Simulation summary

clean (0001) facet of Ru, reaction [C6H5N]H* + Hf(OtBu)4 → [C6H5N]Hf(OtBu)3* + tBuOH (Hf(OtBu)4 = tetrakis(tert-butoxo)hafnium) at a full inhibitor layer of aniline (bound by aniline → C6H6N* + ½ H2; 1.9 per nm²), 1.57 nm² surface unit cell, gas-phase pressure of 10 Pa | transition-state theory on rev-vdW-DF2//r2SCAN+rVV10 (remark: not checked against measurements; with estimated vibrations) | common logarithm of the net per-site reaction rate in s⁻¹ at 150 °C, competition from other reactions ignored: -1.9 | common logarithm of the net per-site reaction rate in s⁻¹ at 250 °C, competition from other reactions ignored: -2.3 | common logarithm of the net per-site reaction rate in s⁻¹ at 350 °C, competition from other reactions ignored: -2.7